With r²SCAN, we obtain for Sr2AgCuAs2 (P-6m2) a lattice constant a of 4.407 Å, a lattice constant c of 8.462 Å, a density of 5.792 g/cm³ and a mean distance to the nearest neighbour of 2.795 Å.